Calculated properties

Compound  Symmetry  System  Method  Remark  Result
CuIn$_{2}$PSe$_{2}$  I$\bar{4}$m2  -  SevenNet-0 (machine-learned potential)  -  volume per atom 25.7 Å³ per atom
Zr$_{4}$Ga$_{2}$Se$_{3}$S$_{5}$  Cm  -  DFT (PBEsol)  -  average distance between Se and its 4 nearest neighbours 2.749 angstrom; average distance between S and its 4 nearest neighbours 2.655 angstrom
Nb$_{2}$VCr$_{21}$  C2/m  -  MACE-MPA-0 (machine-learned potential)  -  formation enthalpy 0.05 eV per atom
Ti$_{2}$GeO$_{6}$  C222  -  DFT-LDA  doubtful  effective mass of electrons 1.56 m0
Zr$_{3}$NbC$_{2}$N$_{2}$  P$\bar{6}$m2  neutral vacancy on the carbon sublattice, supercell size: 32 atoms  r2SCAN+D3(BJ)  -  density of states within about 0.4 eV of the Fermi energy 0.292 states/eV per atom
RhCo2  Fd-3m  neutral Rh vacancy, 24-atom cell  PBEsol+DMFT  -  long-time d-shell moment in the paramagnet (maximum over sites) 0.961 μ_B; max. instantaneous d moment 1.677 μ_B
Ag$_{2}$CuAl$_{9}$  P$\bar{3}$  neutral copper-on-silver antisite defect, 36-atom supercell, referenced to the pure elements  hybrid DFT (HSE06)  doubtful: it includes the strain energy of another functional's geometry  defect formation energy -0.42 eV
Sr2CuO3  Immm  Br substituting for O (next to 1 Cu), 1 in 15  WC  doubtful: it includes the strain energy of another functional's geometry  ΔE$_{sub}$ 2.64 eV
Nb$_{6}$CP$_{2}$(110) surface  C2/m  12.7-Å-thick slab  DFT (PBEsol)  -  work function Φ 3.72 eV
BaLaO$_{2}$I  I4mm  -  DD-RSH-CAM  -  theoretical bandgap 5.60 eV
Pt$_{7}$Cu$_{2}$  P$\bar{3}$1m  substitutional gold on the copper site, 1-in-6 replacement  hybrid DFT (HSE06)  -  density of states within about 0.4 eV of the Fermi energy 0.703 states/eV per atom
AgCu4  I4/mmm  (110) surface, 5.6 Å film  PET-OMAD-S (machine-learned potential)  -  surface energy σ 1.60 J m-2
MgAgZn$_{2}$  I$\bar{4}$m2  neutral silver-on-magnesium antisite defect, supercell size: 32 atoms  DFT (PBEsol)  -  density of states within about 0.4 eV of the Fermi energy 0.255 states/eV per atom
B$_{4}$P$_{2}$AsSb  Pmm2  -  B3LYP+SOC  -  theoretical largest eigenvalue gap in the neighborhood of the Fermi level 1.956 eV; theoretical energy gap between occupied and unoccupied states 1.956 eV
Sn$_{5}$Ge$_{7}$  P3m1  substitutional bismuth on the germanium site (site 1 of 7), 1-in-21 replacement  DFT (PBEsol)  -  ΔE$_{sub}$ 0.38 eV
Pu  Fddd  -  MS-B86bl  -  density of states within about 0.2 eV of the Fermi energy 2.061 states/eV per atom; avg. Fermi velocity v$_{F}$ 2.529 10⁵ m/s